DFT results

At the r2SCAN+rVV10 level, Rb2CaHfTe4 (space group P2/m) shows a ΔEf of -1.3 eV atom⁻¹. According to r2SCAN, AgSnVO5 (space group C2/c) has a ΔEf of -1.8 eV atom⁻¹. According to r2SCAN, VCrFeAl (space group F-43m) has a ΔEf of -0.2 eV atom⁻¹. According to r2SCAN, Ti2Ni2Cu2InAl (space group P-4m2) has a ΔEf of -0.4 eV atom⁻¹.